Computed values

compound & space group & method & result \\
\hline
MgCdTeSe & R3m & r²SCAN+rVV10 & lattice thermal conductivity along a at 300 K by the Boltzmann equation in r2SCAN 7.02 W/(m K); lattice thermal conductivity along b at 300 K by the Boltzmann equation in r2SCAN 7.02 W/(m K); lattice thermal conductivity along c at 300 K by the Boltzmann equation in r2SCAN 5.61 W/(m K); free path beyond which half of the heat is carried at 300 K by the Boltzmann equation in r2SCAN 48.5 nm; mean lattice thermal conductivity with one isotope of each element at 300 K by the Boltzmann equation in r2SCAN 6.74 W/(m K); share of the heat-carrying phonons' scattering that is by four-phonon collisions at 300 K by the Boltzmann equation in r2SCAN 24.0 % \\
CaSb & Fm-3m & r2SCAN & density 4.10 g/cm³; energy above competing phases 305 meV/atom; cohesive energy 3.10 eV/atom; states at Fermi level 1.41 per eV per atom \\